Hf0.5Zr0.5O2 in the monoclinic P21/c phase with cation-site fractions of 3.12% Gd and 3.12% Sc and a compensating O-site vacancy fraction of 1.56%, fully relaxed, single Hf15Zr15GdScO63 SQS by LDA (remark: not checked against measurements) -> energy relative to the polar Pca21 phase -37.8 meV per formula unit
antipolar orthorhombic Pbca ZrO2 with cation fractions of 3.12% lanthanum and 3.12% niobium, fully relaxed, single Zr30LaNbO64 SQS by GGA-PBEsol (remark: not checked against measurements) -> energy relative to the polar Pca21 phase -11.5 meV per formula unit
P21/c ZrO2 with 3.12% of the cations replaced by Pb, charge-balanced by O vacancies at 1.56% site concentration, fully relaxed, single Zr31PbO63 SQS by r²SCAN (remark: not checked against measurements) -> energy relative to the polar Pca21 phase -35.1 meV per formula unit
centrosymmetric orthorhombic (Pbcn) HfO2 with Zr dopants on 75% of the metal sites, fully relaxed, single Zr24Hf8O64 SQS by r2SCAN+rVV10 (remark: not checked against measurements) -> energy relative to the polar Pca21 phase 99.2 meV per formula unit
Al-doped monoclinic ZrO2 (P21/c) with 6.25% of cation sites doped, charge-compensating O vacancies on 1.56% of O sites and uncompensated O vacancies on a further 3.12%, fully relaxed, single Zr30Al2O61 SQS by r²SCAN (remark: not checked against measurements) -> energy relative to the polar Pca21 phase -11.2 meV per formula unit
tetragonal (P42/nmc) ZrO2 with Nd on 6.25% of the cation sites and compensating vacancies on 1.56% of the O sites, stress-free, one quasi-random Zr30Nd2O63 cell by GGA-PBEsol (remark: the same calculation in r2SCAN+rVV10 missed its lab check) -> energy relative to the polar Pca21 phase -2.4 meV per formula unit
tetragonal (P42/nmc) ZrO2 with Sc on 6.25% of the cation sites and compensating vacancies on 1.56% of the O sites, stress-free, one quasi-random Zr30Sc2O63 cell by r²SCAN (remark: the same calculation in r2SCAN+rVV10 missed its lab check) -> energy relative to the polar Pca21 phase 15.8 meV per formula unit
tin-doped Hf0.5Zr0.5O2, monoclinic P21/c polymorph, 18.8% cation-site doping, fully relaxed, single Hf13Zr13Sn6O64 SQS by LDA (remark: not checked against measurements) -> energy relative to the polar Pca21 phase -28.4 meV per formula unit
P42/nmc-phase Hf0.5Zr0.5O2 with 12.5% Mo cation substitution compensated by vacancies on 6.25% of the cation sites, fully relaxed, single Zr14Hf12Mo4O64 SQS by HSE06 on r2SCAN+rVV10 geometries (remark: the same calculation in r2SCAN+rVV10 missed its lab check; the tetragonal cell is distorted, and is tetragonal only on average) -> energy relative to the polar Pca21 phase -19.6 meV per formula unit
P42/nmc ZrO2 containing 6.25 cation% Al, 6.25 cation% Y and compensating vacancies on 3.12% of O sites, fully relaxed, single Zr28Al2Y2O62 SQS by LDA (remark: the same calculation in r2SCAN+rVV10 missed its lab check; a more distorted form of the stress-free polar phase is lower) -> energy relative to the polar Pca21 phase -76.2 meV per formula unit
monoclinic (P21/c) Hf0.5Zr0.5O2 with Y on 6.25% of the cation sites and Ta on 6.25% of the cation sites, stress-free, one quasi-random Hf14Zr14Y2Ta2O64 cell by LDA (remark: not checked against measurements) -> energy relative to the polar Pca21 phase -37.9 meV per formula unit
centrosymmetric orthorhombic HfO2 (Pbcn), under no external stress by r2SCAN+rVV10 (remark: not checked against measurements) -> energy relative to the polar Pca21 phase 65.9 meV per formula unit
tin-doped ZrO2, monoclinic P21/c polymorph, 3.12% cation-site doping, fully relaxed, single Zr31SnO64 SQS by GGA-PBEsol (remark: not checked against measurements) -> energy relative to the polar Pca21 phase -50.0 meV per formula unit
cerium-substituted P21/c ZrO2 (6.25% of cation sites) with the dopants filling adjacent cation planes in turn, the planes stacked along the polar phase's b axis, fully relaxed Zr30Ce2O64 supercell by r2SCAN+rVV10 (remark: not checked against measurements) -> energy relative to the polar Pca21 phase -21.4 meV per formula unit
Ni-doped tetragonal (P42/nmc) Hf0.5Zr0.5O2 with Ni on 6.25% of cation sites and compensating vacancies on 3.12% of O sites, fully relaxed, single Hf15Zr15Ni2O62 SQS by r2SCAN+rVV10 (remark: this method missed its lab check) -> energy relative to the polar Pca21 phase 2.4 meV per formula unit
Sr-doped antipolar orthorhombic Pbca HfO2 with 3.12% Sr on the cation sites and 1.56% charge-compensating O vacancies on the O sites, fully relaxed, single Hf31SrO63 SQS by GGA-PBEsol (remark: not checked against measurements) -> energy relative to the polar Pca21 phase -16.0 meV per formula unit
tetragonal (P42/nmc) HfO2 with Al on 6.25% of the cation sites, compensating vacancies on 1.56% of the O sites and uncompensated vacancies on 1.56% of the O sites, stress-free, one quasi-random Hf30Al2O62 cell by r²SCAN (remark: the same calculation in r2SCAN+rVV10 missed its lab check; the tetragonal cell is distorted, and is tetragonal only on average) -> energy relative to the polar Pca21 phase 29.7 meV per formula unit
HfO2 in the monoclinic P21/c phase with cation-site fractions of 3.12% Y and 3.12% Gd and a compensating O-site vacancy fraction of 1.56%, fully relaxed, single Hf30YGdO63 SQS by r2SCAN+rVV10 (remark: not checked against measurements) -> energy relative to the polar Pca21 phase -30.4 meV per formula unit
monoclinic (P21/c) ZrO2 with Y on 6.25% of the cation sites, compensating vacancies on 1.56% of the O sites and uncompensated vacancies on 3.12% of the O sites, stress-free, one quasi-random Zr30Y2O61 cell by r2SCAN+rVV10 (remark: not checked against measurements) -> energy relative to the polar Pca21 phase -13.4 meV per formula unit
tetragonal (P42/nmc) ZrO2 with La on 12.5% of the cation sites and compensating vacancies on 3.12% of the O sites, with the dopants clustered on neighbouring sites, fully relaxed Zr28La4O62 supercell by GGA-PBEsol (remark: the same calculation in r2SCAN+rVV10 missed its lab check; the polar phase is strongly distorted; the tetragonal cell is distorted, and is tetragonal only on average) -> energy relative to the polar Pca21 phase -33.2 meV per formula unit
P21/c Hf0.5Zr0.5O2 with 12.5% of the cations replaced by Ga, charge-balanced by O vacancies at 3.12% site concentration, fully relaxed, single Hf14Zr14Ga4O62 SQS by HSE06 on r2SCAN+rVV10 geometries (remark: not checked against measurements) -> energy relative to the polar Pca21 phase -60.0 meV per formula unit
tetragonal (P42/nmc) Hf0.5Zr0.5O2 with V on 12.5% of the cation sites and N on 6.25% of the anion sites, stress-free, one quasi-random Hf14Zr14V4O60N4 cell by GGA-PBEsol (remark: the same calculation in r2SCAN+rVV10 missed its lab check; the tetragonal cell is distorted, and is tetragonal only on average) -> energy relative to the polar Pca21 phase 1.7 meV per formula unit
t-phase HfO2 (P42/nmc) with 75 cation % Zr filled layer by layer into adjacent cation planes stacked along [100] of the polar phase, fully relaxed Zr24Hf8O64 supercell by r2SCAN+rVV10 (remark: this method missed its lab check) -> energy relative to the polar Pca21 phase 40.7 meV per formula unit
Hf0.5Zr0.5O2 in the monoclinic P21/c phase with cation-site fractions of 12.5% La and 6.25% Ce and a compensating O-site vacancy fraction of 3.12%, fully relaxed, single Hf13Zr13La4Ce2O62 SQS by LDA (remark: not checked against measurements; the polar phase is strongly distorted) -> energy relative to the polar Pca21 phase 42.9 meV per formula unit
Ga-doped tetragonal (P42/nmc) Hf0.5Zr0.5O2 with Ga on 6.25% of cation sites and compensating vacancies on 1.56% of O sites, fully relaxed, single Hf15Zr15Ga2O63 SQS by GGA-PBEsol (remark: the same calculation in r2SCAN+rVV10 missed its lab check) -> energy relative to the polar Pca21 phase 12.6 meV per formula unit
antipolar orthorhombic (Pbca) Hf0.5Zr0.5O2 with Ti on 25% of the cation sites, stress-free, one quasi-random Hf12Zr12Ti8O64 cell by HSE06 on r2SCAN+rVV10 geometries (remark: not checked against measurements) -> energy relative to the polar Pca21 phase 6.0 meV per formula unit
tetragonal (P42/nmc) ZrO2 with Lu on 6.25% of the cation sites and Ta on 6.25% of the cation sites, stress-free, one quasi-random Zr28Lu2Ta2O64 cell by GGA-PBEsol (remark: the same calculation in r2SCAN+rVV10 missed its lab check) -> energy relative to the polar Pca21 phase 24.5 meV per formula unit
P42/nmc Hf0.5Zr0.5O2 containing 6.25 cation% La, 3.12 cation% Ti and compensating vacancies on 1.56% of O sites, fully relaxed, single Zr15Hf14La2TiO63 SQS by GGA-PBEsol (remark: the same calculation in r2SCAN+rVV10 missed its lab check) -> energy relative to the polar Pca21 phase 2.9 meV per formula unit
HfO2 in the monoclinic P21/c phase with cation-site fractions of 6.25% Y and 3.12% Ce and a compensating O-site vacancy fraction of 1.56%, fully relaxed, single Hf29Y2CeO63 SQS by r²SCAN (remark: not checked against measurements) -> energy relative to the polar Pca21 phase -39.9 meV per formula unit
antipolar Pbca ZrO2 co-doped with 3.12% Gd and 3.12% Sc on the cation sublattice and charge-compensated by 1.56% vacancies on the O sublattice, fully relaxed, single Zr30GdScO63 SQS by GGA-PBEsol (remark: not checked against measurements) -> energy relative to the polar Pca21 phase -6.4 meV per formula unit
Sc/Ta co-doped tetragonal Hf0.5Zr0.5O2 (P42/nmc) with 12.5% Sc and 12.5% Ta on the cation sites, fully relaxed, single Hf12Zr12Sc4Ta4O64 SQS by HSE06 on r2SCAN+rVV10 geometries (remark: the same calculation in r2SCAN+rVV10 missed its lab check) -> energy relative to the polar Pca21 phase 48.1 meV per formula unit
cerium-doped Hf0.5Zr0.5O2, monoclinic P21/c polymorph, 6.25% cation-site doping, fully relaxed, single Hf15Zr15Ce2O64 SQS by GGA-PBEsol (remark: not checked against measurements) -> energy relative to the polar Pca21 phase -42.2 meV per formula unit